1. Sc4PdAu2Zn [R-3m]: r2SCAN average Bader volume per Sc atom 11.2 Å3, average Bader volume per Pd atom 25.8 Å3, average Bader volume per Au atom 29.2 Å3, average Bader volume per Zn atom 21.1 Å3
2. barium palladium germanide (Ba2Pd5Ge3) [No. 72]: r2SCAN average Bader volume per Ba atom 24.4 Å3, average Bader volume per Pd atom 21.5 Å3, average Bader volume per Ge atom 18.4 Å3
3. SbNS2F6 [No. 12]: r²SCAN+rVV10 average Bader volume per Sb atom 8.1 Å3, average Bader volume per N atom 13.8 Å3, average Bader volume per S atom 22.4 Å3, average Bader volume per F atom 15.5 Å3
4. rubidium cerium thorium sulfide (Rb3Ce2ThS6) [No. 12]: r²SCAN+rVV10 average Bader volume per Rb atom 27.9 Å3, average Bader volume per Ce atom 21.5 Å3, average Bader volume per Th atom 21.7 Å3, average Bader volume per S atom 33.7 Å3
5. cesium lithium uranium bromide (CsLiUBr6) [No. 163]: r²SCAN+U average Bader volume per Cs atom 40.4 Å3, average Bader volume per Li atom 4.1 Å3, average Bader volume per U atom 20.3 Å3, average Bader volume per Br atom 42.2 Å3
6. Mg14TiVO16 [Pmmm]: r²SCAN+U average Bader volume per Mg atom 4.5 Å3, average Bader volume per Ti atom 9.5 Å3, average Bader volume per V atom 9.3 Å3, average Bader volume per O atom 13.9 Å3
7. C15H8O7S [No. 2]: r²SCAN+rVV10 average Bader volume per C atom 9.4 Å3, average Bader volume per H atom 5.9 Å3, average Bader volume per O atom 15.8 Å3, average Bader volume per S atom 4.0 Å3
8. CrUS3 [Pnma]: r2SCAN average Bader volume per Cr atom 10.3 Å3, average Bader volume per U atom 19.3 Å3, average Bader volume per S atom 23.1 Å3